Calculated properties

Within r2SCAN, V5Ni (P2/m) is found to have a minimum distance from Ni to its nearest neighbors of 2.505 angstrom and a d_max from Ni to its first coordination shell of 2.996 angstrom.